AlPt13Pd2 (space group Amm2), middle pair by GGA-PBEsol -> D(E) averaged from about 0.4 eV below to about 0.4 eV above EF 1.277 states/eV per atom
GaPSe4 (space group P-42c, no. 112), As at the Se position, 1 out of 32 by HISS -> computed maximum gap around the Fermi energy 1.217 eV, computed electronic gap between occupied and empty levels 1.207 eV, net spin magnetic moment per cell 1 μB, maximum local spin moment 0.220 μB
Cu2CdGeSe2S2 (space group Fmm2, no. 42) by MACE-MPA-0 (machine-learned potential) -> transverse sound velocity vt of the polycrystalline aggregate 2.066 km/s, θD from elastic constants 246.1 K
(0 1 0) MgCdZnTe3 surface (space group Imm2, no. 44), d_slab = 6.7 Å by HISS -> ionization potential (IP) 6.1 eV
Ba2YB2O6Cl (space group P2_1/m, no. 11) by HSE -> computed maximum gap around the Fermi energy 5.824 eV, computed electronic gap between occupied and empty levels 5.824 eV
TiWP2 (space group P-3m1, no. 164), Mo at the W position, 1 out of 9 by HSE -> ΔE_sub -0.5 eV
Rh2Sn (space group Pnma), (001) surface, 8.0 Å film by HSE (remark: doubtful: it includes the strain energy of another functional's geometry) -> surface energy per unit area 1.8 J/m2
MgIrRhAl (space group F-43m), (110) surface, 10.7 Å film by HSE12s (remark: doubtful) -> D(E) averaged from about 0.2 eV below to about 0.2 eV above EF 0.315 states/eV per atom
Ti4SiN3 (space group P6_3/mmc, no. 194) by r²SCAN -> unit cell dimension a 2.994 angstrom, unit cell dimension c 22.53 angstrom
Ti6Ag5Au3 (space group Amm2, no. 38) by SCAN+rVV10 -> net spin moment 0.1 μB per atom
(0 0 1) Ba2In2O5 surface (space group C2/m, no. 12), d_slab = 11.9 Å by HISS -> ionization potential (IP) 6.3 eV
Mg3HgTe2Se2 (space group Cmm2, no. 35) by PBE0 -> mixing energy relative to Mg3HgTe4 and Mg3HgSe4 in the P-43m structure 15.71 meV/atom
Ti6Fe2CoIr3 (space group I4mm, no. 107) by PET-OMat-S (machine-learned potential) -> formation energy from the elements -0.6 eV per atom
SrNi2Ge (space group R-3m), (11-20) surface, 4.1 Å film by r²SCAN -> D(E) averaged from about 0.2 eV below to about 0.2 eV above EF 0.404 states/eV per atom
Cs2KCrBr6 (space group Fm-3m), (110) surface, 11.8 Å film by r²SCAN -> maximum local spin moment 2.955 μB
Co2NiAl (space group R3m), (11-20) surface, 5.1 Å film by r²SCAN -> electron work function 4.3 eV
ordered Sn0.6Ge0.4Se2 (space group P-1, no. 2), neutral Ge-on-Sn antisite defect (site 2 of 2), 30-site supercell, all Δμ = 0 relative to the elemental phases by optB88-vdW (remark: doubtful: it includes the strain energy of another functional's geometry) -> defect formation energy 0.4 eV
Hf3Zr2SSe9 (space group P3m1, no. 156), neutral Zr-on-Hf antisite defect (site 1 of 3), 45-site supercell, all Δμ = 0 relative to the elemental phases by MACE-MPA-0+D3(BJ) (machine-learned potential) -> defect formation energy 0.1 eV
HfZrS2Te2, nanosheet by rev-vdW-DF2 -> electron work function 5.2 eV
(0 0 1) CaPtH4 surface (space group Immm, no. 71), d_slab = 10.2 Å by HSE -> computed Eg 2.5 eV
Cr3Co (space group Pm-3n, no. 223) by r²SCAN -> average volume per atom 11 Å³ per atom
Cd3ZnS4 (space group P3m1), Mn substituting for Zn (site 1 of 2), 1 in 6 by r²SCAN -> ΔE_sub -0.4 eV
As2Te3 (space group P-1, no. 2), Si at the As position, 1 out of 14 by r²SCAN+D3(BJ) (remark: doubtful) -> ΔE_sub 0.3 eV
SnSSe, neutral Sn-site vacancy (next to 4 S and 2 Se) in a sheet, 24 atoms per supercell by HISS -> computed maximum gap around the Fermi energy 1.341 eV, computed electronic gap between occupied and empty levels 1.341 eV
WMoIrAg, (001)-oriented film, thickness t ≈ 10 Å (ordered-cell indices), Nb substitution at the outermost Mo sites by PBEsol+DMFT -> max. long-lived d moment (PM state) 0.216 μB, largest instantaneous d-shell moment m_inst 1.797 μB, ratio of the quasiparticle effective mass to the band mass 1.098
CsAuC2 (space group P4/mmm), (110) surface, 16.7 Å film by optB88-vdW -> electron affinity 3.0 eV
Sc2In2GaN5 (space group Immm, no. 71) by BEEF-vdW (remark: doubtful) -> hole effective mass (harmonic mean over directions) 0.499 m_e
L12 NbRu3, Ni at the Ru position, 1 out of 24 by GGA-PBEsol -> D(E) averaged from about 0.4 eV below to about 0.4 eV above EF 1.054 states/eV per atom
InGaAl2N4 (space group I-42m), neutral Ga-on-Al antisite, 32-atom cell, from the pure elements by PET-OMat-S (machine-learned potential) -> defect formation energy 1.8 eV
(11-20) Co4NiCu2 surface (space group R-3m, no. 166), d_slab = 4.9 Å by PET-OMat-S (machine-learned potential) -> surface energy per unit area 2.2 J/m2
RbKAlF5 (space group Pmmm, no. 47), Tl at the K position, 1 out of 4 by HSE (remark: doubtful: it includes the strain energy of another functional's geometry) -> ΔE_sub 2.4 eV
Ga2AlBAs4 (space group R3m, no. 160) by SevenNet-0 (machine-learned potential) -> average volume per atom 21 Å³ per atom